Calculated properties

Q: What does r²SCAN+rVV10 give for one CH4 molecule in densified SiO2 glass (at one cell's lowest site, centred 2.45 Å from the nearest atom of the undisturbed glass, closest contact H to O 2.18 Å, at rest) (remark: the glass is a bond-switching model)?
A: The 13th highest harmonic normal-mode frequency of the gas species with the glass network fixed is 220 cm⁻¹, the 14th highest harmonic normal-mode frequency of the gas species with the glass network fixed is 200 cm⁻¹ and the 15th highest harmonic normal-mode frequency of the gas species with the glass network fixed is 140 cm⁻¹.